Computed values

Cu2In4SbAsTe4 [C222]
functional: PET-MAD-S 1.6 (machine-learned potential)
heat of formation: -0.3 eV/atom

Fe4Co5 [I4/mmm]
functional: PBEsol
heat of formation: 0.0 eV/atom

Ga3Al [Pm-3m]
functional: PBEsol
heat of formation: 0.0 eV/atom

AuNiTe2 [R-3m]
functional: AM05
heat of formation: -0.1 eV/atom

In5P2Sb3 [I-4m2]
functional: LDA
remark: doubtful: it includes the strain energy of another functional's geometry
heat of formation: -0.1 eV/atom

VRh2Ga [P4/mmm]
functional: optB88-vdW
remark: doubtful: it includes the strain energy of another functional's geometry
heat of formation: -0.5 eV/atom

GeTiO4 [P21/c]
functional: PBEsol
heat of formation: -2.4 eV/atom

V2Pd [Fmmm]
functional: WC
remark: doubtful: it includes the strain energy of another functional's geometry
heat of formation: -0.2 eV/atom

Sc6InN7 [I4/mmm]
functional: PBEsol
heat of formation: -1.7 eV/atom

Mg6IrRh2 [P-3m1]
functional: AM05
heat of formation: -0.2 eV/atom

Ba2ZrS2Se2 [I4/mmm]
functional: LDA
remark: doubtful: it includes the strain energy of another functional's geometry
heat of formation: -2.1 eV/atom

SbSeS [Cm]
functional: rVV10
heat of formation: -0.2 eV/atom

Zr2Sn [P63/mmc]
functional: r2SCAN+SOC
heat of formation: -0.5 eV/atom

Ag2HgSiSe3Te [Cm]
functional: HSE06
heat of formation: -0.3 eV/atom

SnGe3 [Cm]
functional: r2SCAN
heat of formation: 0.0 eV/atom

normal spinel MgAl2O4
functional: PBEsol
heat of formation: -3.0 eV/atom
observed: formation enthalpy = -2299.3 kJ/mol (spinel, 298 K)